crystal & symmetry & theory & states at the Fermi level per eV per atom of its element (Y 4d) & states at the Fermi level per eV per atom of its element (Se 4p) \\
\hline
Y$_{3}$Se & R$\bar{3}$m, no. 166 & r2SCAN+rVV10 & 0.80 & 0.094 \\